Pt2CoPdNi4Si4 (Amm2) | PET-OMat-S (machine-learned potential) | shear modulus (Hill average) 68.40 GPa | Young's modulus (Hill average) 184.2 GPa | Poisson's ratio (Hill average) 0.347 | longitudinal speed of sound in a polycrystal 5.400 km/s | transverse speed of sound in a polycrystal 2.615 km/s | elastic Debye temperature 377.1 K
Ce4CuIn3 (P4/mmm) | PET-OMat-S (machine-learned potential) | shear modulus (Hill average) 25.29 GPa | Young's modulus (Hill average) 63.84 GPa | elastic constant C11 49.53 GPa | elastic constant C12 29.92 GPa | elastic constant C13 47.77 GPa | elastic constant C33 108.3 GPa
Mg3VIr4 (R-3m) | SevenNet-0 (machine-learned potential) | shear modulus (Hill average) 45.73 GPa | Young's modulus (Hill average) 127.8 GPa | elastic constant C11 279.6 GPa | elastic constant C12 155.2 GPa | elastic constant C13 159.1 GPa | elastic constant C33 372.5 GPa
SrAuBi (P-6m2) | PET-MAD-S 1.6 (machine-learned potential) | shear modulus (Hill average) 22.23 GPa | Young's modulus (Hill average) 57.53 GPa | elastic constant C11 101.2 GPa | elastic constant C12 53.55 GPa | elastic constant C13 20.91 GPa | elastic constant C33 57.33 GPa